DFT results

- β-Al1.5Ga0.5O3/β-Al0.75In0.5Ga0.75O3 on β-Al0.5Ga1.5O3(010): a dielectric-dependent hybrid with spin–orbit coupling electron barrier from the first layer into the second -1.63 eV, theoretical first layer's gap 6.78 eV, theoretical second layer's gap 4.94 eV
- strontium hafnate/calcium hafnate interface (substrate: KTaO3(001)): a dielectric-dependent hybrid with spin–orbit coupling (remark: this method failed a lab check: barrier for electrons) electron barrier from the first layer into the second 0.443 eV
- Si0.75Ge0.25/Si0.5Ge0.5 on Si0.75Ge0.25(001): HSE06 with spin–orbit coupling electron barrier from the first layer into the second 0.136 eV, hole barrier from the first layer into the second -0.254 eV, theoretical first layer's gap 1.02 eV, theoretical second layer's gap 0.902 eV
- Al0.75Ga0.25As0.25Sb0.75/In0.125Ga0.875As0.625Sb0.375 interface (substrate: InP(001)): HSE06 with spin–orbit coupling electron barrier from the first layer into the second -0.589 eV, hole barrier from the first layer into the second -0.0520 eV, theoretical first layer's gap 1.24 eV, theoretical second layer's gap 0.596 eV